| formula | symmetry | theory | B0 [GPa] |
|---|---|---|---|
| monoclinic Ge1 Hf1 O5 Sr1 | No. 15 | r²SCAN+rVV10 | 115 |
| orthorhombic Sc-Pd-Sn compound ScPd3Sn | No. 62 | r²SCAN | 141 |